Computed values

gallium zinc oxide (amorphous, 1 Ga per 1 Zn), Zn atom (bonded to 5 O at 1.97 to 2.43 Å), pristine structure from quench run 1 / LAK on r2SCAN geometries (remark: such values missed their lab check; a learned potential made the glass) / ⁶⁷Zn C_Q -8.0 MHz
gaseous MoCpH(CO)3, name: tricarbonyl(cyclopentadienyl)hydridomolybdenum / B2GP-PLYP-D3(BJ)//ωB97X-D3(BJ) (remark: not checked against measurements) / vertical ionization energy 8.09 eV / first adiabatic ionization energy 7.75 eV / electron affinity (adiabatic, anion rearranged) 0.48 eV / VDE of the rearranged anion 1.77 eV
amorphous Si3N4 with 4.3 NH2 and 4.3 NH per nm², reaction N-H* + Hf(OiPr)4 → N-Hf(OiPr)3* + iPrOH (Hf(OiPr)4 = tetraisopropoxohafnium) at a full inhibitor layer of acetic acid (bound by AcOH + NH2* → C2H3O2* + NH3; 4.3 per nm²), less one molecule per cell,, 1.16 nm² cell / optB88-vdW//r2SCAN+rVV10 (remark: not checked against measurements; its edge-sharing tetrahedra may be unusually reactive; one patch of a glass that a learned potential made; the slab has a lower form) / transition-state level, with the zero of energy at the separated reactants -0.52 eV / inhibitor-induced shift in transition-state energy (inhibited minus uninhibited surface, each at its best site) 0.74 eV / ΔE<sub>rxn</sub> (separated reactants → adsorbed products) -0.85 eV / reaction energy to the fully separated products, referenced to the separated reactants -0.65 eV
carbon (C) in Fd-3m, No. 227, lanthanum substitutional (La<sub>C</sub>), charge state +1, free-carrier scattering neglected / r2SCAN + T-matrix and Boltzmann transport (remark: this method missed its lab check on dopants that give free carriers) / defect concentration for a 10% reduction in lattice thermal conductivity at 300 K 8.6e+17 per cm³ / defect concentration for a 50% reduction in lattice thermal conductivity at 300 K 1.2e+19 per cm³
amorphous SiO2, reaction Si-O + H2O → Si-OH + H-O of one molecule with one Si-O bond, at one 1.63 Å bond picked as typical, with the attacked Si bonded to 4 O, and the leaving O to 2 Si at an angle of 142° to the bond, at the transition state / r2SCAN+rVV10 (remark: a learned potential made the glass) / Si···O separation of the attacked centre and the leaving atom 1.93 Å / d(Si–O) between the attacked atom and the O from the molecule 1.79 Å / distance between the O of the molecule and the transferred H 1.54 Å / distance between the leaving-group oxygen and the transferring hydrogen 1.03 Å
titanium monosilicide (TiSi) in Pnma, No. 62, (111)-oriented surface, outer planes as cut: Ti/Si/Ti/Si at depths of 0.0/0.3/0.4/1.0 Å, axes: 6.5 × 3.6 × 5.0 Å / r2SCAN+rVV10//rev-vdW-DF2 (remark: not checked against measurements) / specific surface energy 2.63 J m-2
bilayer of PtSSe (S-Pt-Se from the bottom) on H-MoTe2 in AbA CaB stacking, atomic planes listed from the bottom, A/B/C for anions, layers strained to share one in-plane unit cell / LDA (remark: not checked against measurements) / energy with respect to AbA BcA stacking 35.87 meV per unit cell / interlayer separation measured between the facing planes of atoms 2.956 Å / electrostatic potential difference (vacuum above minus vacuum below) 337.3 mV / interlayer C-mode frequency (rigid-layer approximation) 18.2 cm^-1 / wavenumber of the rigid-layer breathing mode 28.5 cm^-1
pristine Ru(0001), dichlorobis(cyclopentadienyl)hafnium adsorbed on a full inhibitor layer of acetylacetone (enol) (bound by Hacac → C5H7O2* + ½ H2; 2.5 per nm²), less one molecule per cell,, supercell area of 1.57 nm² / transition-state theory on optB88-vdW//r2SCAN+rVV10 (remark: not checked against measurements; with estimated vibrations) / Arrhenius activation energy of molecular desorption at 250 °C 1.22 eV / log10(k<sub>des</sub>/s⁻¹) for molecular desorption at 150 °C 4.0 / log10(k<sub>des</sub>/s⁻¹) for molecular desorption at 250 °C 6.8 / log10(k<sub>des</sub>/s⁻¹) for molecular desorption at 350 °C 8.7
reaction 2 Ni(tmeda)Cl2(g) + 4 Si2Cl6(g) → Ni2Si(s) + 2 tmeda(g) + 7 SiCl4(g), tmeda: tetramethylethylenediamine / RPBE//rev-vdW-DF2 (remark: this method missed its lab check, putting depositions too far uphill) / electronic energy of reaction -4.12 eV / reaction Gibbs energy at 200 °C with all gaseous species at partial pressures of 1 bar -6.40 eV / reaction Gibbs energy at 300 °C with all gaseous species at partial pressures of 1 bar -6.80 eV / reaction Gibbs energy at 400 °C with all gaseous species at partial pressures of 1 bar -7.19 eV
IrO<sub>2</sub>/Ir(111) / detailed balance with unit sticking on r2SCAN+rVV10//rev-vdW-DF2 (remark: the same calculation in rev-vdW-DF2 missed its lab check on binding energies) / log10 k<sub>des</sub>(200 °C) in s⁻¹ -30.9 / log10 k<sub>des</sub>(300 °C) in s⁻¹ -22.5 / log10 k<sub>des</sub>(400 °C) in s⁻¹ -16.6
pair of neutral N and I atoms in vacuum, spin-polarized (unrestricted), lowest state found / scalar-relativistic r2SCAN / number of excess majority-spin electrons at a distance of 0.5 Å 2 / number of excess majority-spin electrons at a distance of 0.6 Å 0.00 / number of excess majority-spin electrons at a distance of 0.7 Å 0.00 / number of excess majority-spin electrons at a distance of 0.8 Å 0.00 / number of excess majority-spin electrons at a distance of 0.9 Å 2 / number of excess majority-spin electrons at a distance of 1 Å 2
indium gallium oxide (amorphous, 3 In per 1 Ga), In atom (neighbours O at 2.03, 2.09, 2.10, 2.15 and 2.24 Å; nearest metal In at 3.21 Å; 5.12 Å from the defect) at an O vacancy (charge +1; the missing O was bonded to 4 In; nearest metals In at 2.0 Å, In at 2.3 Å, In at 2.6 Å, In at 3.4 Å and In at 3.9 Å) / HSE06 on r2SCAN geometries (remark: not checked against measurements; a learned potential made the glass; it may ionize in a larger cell; this method's Ga and In couplings were 30 to 70% too small in two measured radicals; the isotropic part lacks core polarization; this form is never the stable one in HSE06) / a<sub>iso</sub>(¹¹⁵In) 106 MHz / smallest-magnitude eigenvalue of the In-115 hyperfine matrix 103 MHz / principal hyperfine parameter A<sub>ii</sub> of ¹¹⁵In (second largest in magnitude) 103 MHz / principal ¹¹⁵In hyperfine coupling constant of greatest magnitude 111 MHz
Si(100)-(2×1), with one F on each dimer atom, C atom (in C5H13AlO; bonded to 3 H and C; one of 2 alike) of reacted AlMe2(OiPr) (turned into C5H13AlFO (with F from the slab, on Si)), coverage 0.85 per nm² / HSE06 ΔSCF on r2SCAN+rVV10 geometries (remark: not checked against measurements; other products may be lower) / C 1s binding energy shift relative to C bonded to 3 H and C in gas-phase AlMe2(OiPr) 0.52 eV
wurtzite GaN co-doped with Mg (12.5% of cation sites) and Hf (12.5% of cation sites), zero pressure, single Ga<sub>36</sub>Mg<sub>6</sub>Hf<sub>6</sub>N<sub>48</sub> SQS realization, uniform (no nucleation or domain walls) switching through the layered hexagonal structure / PBEsol (remark: the same calculation in r2SCAN+rVV10 missed its lab check; real films switch at far lower fields) / forward intrinsic coercive field (maximum-slope estimate from the switching path) 23.0 MV/cm / ideal coercive field from the steepest point of the switching energy profile, backward 24.3 MV/cm
Hf<sub>0.5</sub>Zr<sub>0.5</sub>O<sub>2</sub>, polar orthorhombic phase (Pca21), ε = +3% (biaxial), (001) film, Hf<sub>16</sub>Zr<sub>16</sub>O<sub>64</sub> SQS supercell, uniform P reversal, spacer and polar layers trading places / HSE06 on r2SCAN+rVV10 geometries (remark: not checked against measurements; the path passes a structure below both polar states; may be too low, as this method's own top may lie elsewhere) / switching barrier E<sub>b</sub> 1.1 meV per formula unit
Sc<sub>3</sub>TlB in Pm-3m, No. 221, r2SCAN-relaxed structure / HSE06 / Fermi velocity averaged over the Fermi surface 3.99 ×10⁵ m/s
initially bare NiSi(010) surface (Pnma, shortest axis b) at an adsorbed F coverage of 14.2 nm⁻², reaction HF(g) → F(surface) + 1/2 H2(g), cell area 1.13 nm² / RPBE//r2SCAN+rVV10 (remark: not checked against measurements; a rebuilt layer, which a real surface needn't reach; the starting surface has a lower form) / mean energy change of the reaction on going from zero to this coverage -0.95 eV
one Rh adatom on free-standing monolayer 1H-MoS<sub>2</sub> with three vacant S columns around one ring / r2SCAN+rVV10 (remark: not checked against measurements; assumes that the spin changes freely; leaving the opening costs more) / barrier to cross the sheet from its landing position 0.96 eV
RhCl(CO)* dissociation to Rh(CO)* + Cl* at the (211) surface of rhodium / rev-vdW-DF2 (remark: this method puts whole depositions too far uphill) / reaction energy E<sub>rxn</sub>, non-interacting separate adsorbates -0.15 eV
amorphous multicomponent oxide with In, Ga and Zn cations in a mole ratio of 4:1:1, O atom (bonded to 2 In and 1 Zn at 1.96 to 2.07 Å), pristine structure from quench run 2 / r2SCAN (remark: such values missed their lab check; a learned potential made the glass) / ¹⁷O quadrupole coupling C_Q (eQV_zz/h) 5.41 MHz / η (EFG) 0.64
the gas-phase reaction Nb(nPr)F4 → NbF4 + nPr / CCSD(T)//PBE0-D3(BJ) (remark: not checked against measurements) / DH_298 (bond dissociation enthalpy) 226.7 kJ/mol
gas-phase dissociative ionization e⁻ + InMe(NH2)2 → InMe(NH2) + NH2⁺ + 2 e⁻ / B2GP-PLYP-D3(BJ)//ωB97X-D3(BJ) (remark: not checked against measurements) / thermodynamic energy threshold E<sub>thr</sub> at 0 K 14.19 eV
chlorine transfer from adsorbed SiCl<sub>3</sub>N(C(CH<sub>3</sub>)(NCH<sub>3</sub>))(CH<sub>3</sub>) to the Si-terminated (111) face of CoSi<sub>2</sub> (forming SiCl<sub>2</sub>N(C(CH<sub>3</sub>)(NCH<sub>3</sub>))(CH<sub>3</sub>)* + Cl*) / optB88-vdW//rev-vdW-DF2 (remark: not checked against measurements; a lower, chelated state may have been missed) / reaction energy E<sub>rxn</sub>, non-interacting separate adsorbates -1.47 eV
gas-phase reaction Zr(nPr)4 → ZrH(nPr)3 + propene / r2SCAN-D4//PBE0-D3(BJ) (remark: not checked against measurements) / enthalpy of reaction at 298 K 114.4 kJ/mol
TiO<sub>2</sub> in the rutile structure with Mg on 1 of the Ti sites and 1 O site left vacant in 8 formula units, lowest-energy configuration found, (101) film coherently strained to SnO<sub>2</sub>, space group P1, ideal rutile axes / r2SCAN+rVV10 (remark: not checked against measurements; for one orientation of the dopants; undoped rutile TiO2 comes out much too soft; includes local shifts around the defects) / average polar shift of Ti in the a direction 0.072 Å / average polar displacement of Ti along b 0.016 Å / mean Ti polar displacement ⟨u<sub>c</sub>⟩ 0.090 Å
the gas-phase ligand exchange SnCl2 + BH3 → SnHCl + BH2Cl / collision-limit rate theory on r2SCAN-D4//ωB97X-D3(BJ) (remark: not checked against measurements; no saddle was found, and the real rate may be far lower) / log10 rate constant (upper bound, cm3 molecule-1 s-1, 100 °C, high-P limit) -15.8 / log10 rate constant (upper bound, cm3 molecule-1 s-1, 200 °C, high-P limit) -14.3 / log10 rate constant (upper bound, cm3 molecule-1 s-1, 300 °C, high-P limit) -13.2 / log10 rate constant (upper bound, cm3 molecule-1 s-1, 400 °C, high-P limit) -12.5
a-HfO<sub>2</sub> with a surface OH coverage of 6.7 per nm², reaction Ru(tmm)(CO)3 → Ru(tmm)(CO)2* + CO (Ru(tmm)(CO)3 = tricarbonyl(trimethylenemethane)ruthenium) at a full inhibitor layer of 3-hexyne (bound by hexyne + H* → C6H11*; 2.5 per nm²), less one molecule per cell,, supercell area of 1.19 nm² / HSE06-D3(BJ)//r2SCAN+rVV10 (remark: not checked against measurements; one patch of a glass that a learned potential made) / transition-state level, with the zero of energy at the separated reactants 1.17 eV / activation energy E<sub>a</sub> referenced to the adsorbed state 2.08 eV / inhibitor-induced shift in transition-state energy (inhibited minus uninhibited surface, each at its best site) 0.46 eV / ΔE<sub>rxn</sub> (separated reactants → adsorbed products) 1.08 eV / reaction energy to the fully separated products, referenced to the separated reactants 1.05 eV
ordered Sc<sub>0.125</sub>Al<sub>0.875</sub>N in Cm, No. 8, substitutional magnesium on the aluminum site (Mg<sub>Al</sub>), ordered alloy, Wyckoff position 2a, coordinated by 4 N at an average distance of 1.91 Å / HSE06 (remark: a further charge may be stable; not checked against measurements) / upper limit of the stable charge-state range 0.00 e / lowest stable net charge -1 e
transition state in the aqueous cleavage of the Si-H bond of SiH3-H by water, 3 further explicit waters, in pure water, direct path with no adduct; at this point: Si-O forms, Si-H breaks and 4 H transfers / B3LYP-D4/C-PCM / interatomic distance r(Si-H) for the bond to the departing group 1.655 Å / absolute value of the imaginary frequency 536 cm^-1 / forming Si–O bond distance 1.826 Å / angle between the incoming and leaving groups at the reaction center 174 deg
S⁻ formation from gaseous TeS<sub>2</sub> by electron-induced ion-pair dissociation, leaving TeS⁺ / CCSD(T)//ωB97X-D3(BJ) (remark: not checked against measurements; spin-contaminated) / thermodynamic energy threshold E<sub>thr</sub> at 0 K 9.06 eV
amorphous In-Ga-Zn oxide (In:Ga:Zn = 5:1:3), Zn atom (bonded to 5 O at 1.95 to 2.19 Å), defect-free, quenched sample 4 / LAK on r2SCAN geometries (remark: such values missed their lab check; a learned potential made the glass) / ⁶⁷Zn C_Q 21.7 MHz
3C-silicon carbide, substitutional oxygen on the carbon site (O<sub>C</sub>), 3C polytype, charge +1, spin 1/2, about Td symmetry, nucleus: Si with 4 C at 1.88 to 1.92 Å, 2.99 Å from the atom with the most spin, mean of 12 alike / HSE06 (remark: the cell is far too small for this state; the isotropic part lacks core polarization) / ²⁹Si principal hyperfine coupling constant (smallest in magnitude) -0.50 MHz / ²⁹Si principal hyperfine coupling constant (intermediate in magnitude) -0.58 MHz / largest-magnitude principal value of the ²⁹Si hyperfine tensor -1.68 MHz